With DFT-HSE06, we obtain for Cd2SiO4 (P-3m1, trigonal) (keeping the Zn2SiO4 lattice) a computed energy band gap of 4.00 eV. With DFT-r2SCAN, we obtain for MgBeGe2P4 (I-4, tetragonal) a cell length a of 5.427 Å, a c-axis length of 10.71 Å, a crystallographic density D_x of 3.183 g/cc, an average nearest-neighbour interatomic distance of 2.282 Å, a shortest Ge–neighbor distance in the first coordination shell of 2.326 Å and a largest Ge–ligand distance in the first coordination shell of 2.355 Å. With DFT (LDA), we obtain for HfPdAgAl (F-43m, cubic) a bulk modulus of 165 GPa. With rVV10, we obtain for MoGaOCl4 (C2, monoclinic) a highest spin moment of any atom of 0.455 Bohr magnetons.